First-principles data

| compound | system | functional | remark | result |
|---|---|---|---|---|
| bilayer of GaSe-type Ga2SeTe (Se-Ga-Ga-Te from the bottom) on SnSe2 in AbC AccA stacking | site order bottom to top, uppercase = anion, coherently strained layers | rev-vdW-DF2 | not checked against measurements; rough, as the gap is nearly or fully closed | valence band edge E$_{v}$ relative to the vacuum above the top surface -5.094 eV; E$_{CBM}$ w.r.t. the vacuum above the top surface -5.033 eV |
| α-In$_{2}$Se$_{3}$-structured GaInSSe$_{2}$ monolayer ordered Se-Ga-S-In-Se from its bottom face | top-tetrahedral reversed form strained to the lattice of the bottom-tetrahedral polar form | r2SCAN+rVV10 | not checked against measurements | valence-band maximum (VBM) aligned to the vacuum above the slab (at a fraction 0.33 of the Γ→M line) -5.636 eV; conduction band minimum at Γ relative to the top vacuum level -3.769 eV |